First-principles data

Q: What does r2SCAN give for K2Cu2HfSe4 (C2/m)?
A: The energy cost of selenium loss to the elemental solid is 0.81 eV per Se atom and the mass fraction released as Se in the first step is 7.5 %.

Q: What does HSEsol give for K5Na3S4 (I-42m)?
A: The net spin moment is 0.00 μ_B/atom.

Q: What does r2SCAN give for Na2CaHg3Tl3 (P6_3/mcm)?
A: The net spin moment is 0.00 μ_B/atom.

Q: What does r2SCAN give for RbBaBiHfO6 (F-43m)?
A: The net spin moment is 0.00 μ_B/atom.

Task: estimate the PBE result for Bi4Ti3O12 (Fmm2).
Answer: crystal density 7.49 g/cc, ΔE vs. competing phases 22 meV per atom and E_coh per atom 5.42 eV/atom
Measurements on it find a density of 7850 kg/m³.

Q: What does r2SCAN give for Li2Ni3F12 (P2) (remark: the magnetic order is undecided)?
A: The max. atomic moment is 1.69 μ_B, the magnetization is 0.00 T and the magnetic energy difference ΔE = E_other − EFM (lowest-energy other order) is -1 meV per magnetic atom.

Task: estimate the r2SCANh result for SrMgCdP2 (P3m1).
Answer: net spin moment 0.00 μ_B/atom

Q: What does r2SCAN+rVV10 give for Rb3MoBr6 (P6_322)?
A: The crystal density is 3.19 g/cc, the ΔE vs. competing phases is 86 meV per atom, the E_coh per atom is 3.19 eV/atom and the DOS at EF is 0.00 per eV per atom.

Q: What does r2SCAN give for CuMnO3 (Im-3) (remark: the magnetic order is undecided)?
A: The max. atomic moment is 2.39 μ_B, the magnetization is 0.56 T, the magnitude of the spin polarisation P at the Fermi energy is 37 % and the magnetic energy difference ΔE = E_other − EFM (lowest-energy other order) is 0.0 meV per magnetic atom.

Task: estimate the DD-r2SCANH with spin-orbit coupling result for RbClO4 (Pnna).
Answer: theoretical bandgap energy 10.84 eV

Task: estimate the r2SCAN result for inverse spinel Mg2TiO4 (Imma).
Answer: crystal density 3.56 g/cc, ΔE vs. competing phases 26 meV per atom and E_coh per atom 5.92 eV/atom
In experiments on Mg2TiO4 (Fd-3m), the density is 3.53 g/cm³ (298 K).

Q: What does HSE06 give for Ac2ThO4I2 (I4/mmm)?
A: The theoretical bandgap energy is 4.93 eV.

Task: estimate the r2SCAN result for Cs2P4O11 (C2).
Answer: E_form -2.27 eV/atom

Q: What does r2SCAN give for Tl2CdGeSe4 (I-42m)?
A: The volume per atom is 27.9 Å^3/atom.

Task: estimate the r2SCAN+rVV10 result for GdZnON (R-3m).
Answer: volume per atom 13.1 Å^3/atom

Q: What does HSEsol give for Y2Te3 (Fddd)?
A: The net spin moment is 0.00 μ_B/atom.